First-principles data

Calculations on the As(Si) defect in Ti5GeSi2 (No. 69) (1 in 8) with PBEsol yield a density of states N(E) averaged over approximately E_F ± 0.4 eV of 0.982 states/eV per atom.
Calculations on P substituting for As in MgPd7As2Te2 (I4/mmm) (1 in 4) with optB88-vdW yield a density of states N(E) averaged over approximately E_F ± 0.4 eV of 0.409 states/eV per atom.
Calculations on Ta3Nb4Mo (Im-3m) with r2SCAN yield a density of states N(E) averaged over approximately E_F ± 0.4 eV of 1.229 states/eV per atom and a ΔE_mix vs. Im-3m Ta3Mo5 and Im-3m Ta3Nb5 of 15.84 meV/atom.
Calculations on Sc4GeN3 (No. 194) with PBEsol yield a density of states N(E) averaged over approximately E_F ± 0.4 eV of 0.177 states/eV per atom, a Voigt–Reuss–Hill shear modulus of 118.0 GPa, a VRH Young's modulus of 284.2 GPa, a single-crystal elastic constant C11 of 324.3 GPa, a single-crystal elastic constant C12 of 85.32 GPa and a single-crystal elastic constant C13 of 78.13 GPa.
With r2SCAN, we obtain for HfNiSi2 (No. 11) a density of states N(E) averaged over approximately E_F ± 0.4 eV of 0.222 states/eV per atom.
With SOGGA, we obtain for the Cu(Ni)[0] defect in BaNiCu2 (No. 160) (32-atom cell) a density of states N(E) averaged over approximately E_F ± 0.4 eV of 0.590 states/eV per atom.
Calculations on the Y(La) defect (12-fold site) in La5Ag2Sn (No. 140) (1 in 20) with r2SCAN yield a density of states N(E) averaged over approximately E_F ± 0.4 eV of 1.143 states/eV per atom.
Calculations on a freestanding sheet of TaSnPtS6 with HSE06 yield a density of states N(E) averaged over approximately E_F ± 0.4 eV of 0.243 states/eV per atom.
Calculations on TaNbMoRh (No. 216) with LDA yield a density of states N(E) averaged over approximately E_F ± 0.4 eV of 0.922 states/eV per atom.
Calculations on the Fe(Cr) defect in Hf2Mo3Cr (No. 166) (1 in 4) with PBEsol yield a density of states N(E) averaged over approximately E_F ± 0.4 eV of 0.685 states/eV per atom, a spin polarization near the Fermi level of 3.13 %, a net spin magnetization integrated over the cell of 0.502 Bohr magnetons and a maximum local spin moment of 0.658 Bohr magnetons.
Calculations on the Ge(Sn)[0] defect (site 1 of 6) in Sn3Ge4 (No. 8) (42-atom cell) with PBEsol yield a density of states N(E) averaged over approximately E_F ± 0.4 eV of 0.113 states/eV per atom.
With PBEsol+SOC, we obtain for the O(N) defect (site 3 of 3) in Ti4CrN5 (No. 166) (20% O) a density of states N(E) averaged over approximately E_F ± 0.4 eV of 0.473 states/eV per atom, a net spin magnetization integrated over the cell of 2.772 Bohr magnetons, a maximum local spin moment of 2.496 Bohr magnetons and a largest magnitude of the atomic orbital moment μ_L of 0.025 Bohr magnetons.
With r2SCAN+rVV10, we obtain for the O(B) defect in CrB-type NbB (No. 63) (1 in 14) a density of states N(E) averaged over approximately E_F ± 0.4 eV of 0.292 states/eV per atom.
With HSE06, we obtain for the La(Mo) defect in A15 Mo3Sn (No. 223) (16.7% La) a density of states N(E) averaged over approximately E_F ± 0.4 eV of 0.530 states/eV per atom.
With PBEsol, we obtain for Pd12Ag3Ga (No. 123) a density of states N(E) averaged over approximately E_F ± 0.4 eV of 0.934 states/eV per atom.
Calculations on Sc3NiGa3Ge2 (No. 157) with HSE06 yield a density of states N(E) averaged over approximately E_F ± 0.4 eV of 0.388 states/eV per atom.